polar orthorhombic (Pca21) HfO2 with Mg on 6.25% of the cation sites and compensating vacancies on 3.12% of the O sites, (001) film at +2% biaxial strain, one quasi-random Hf30Mg2O62 cell by r2SCAN+rVV10 (remark: not checked against measurements) -> a 5.308 Å, b 5.124 Å, c 5.003 Å
PbTe in Fm-3m, coherent twin boundary through the cations on (111), repeated every 30 Å by HSE06 on r2SCAN geometries (remark: not checked against measurements) -> computed Eg without the fault 1.193 eV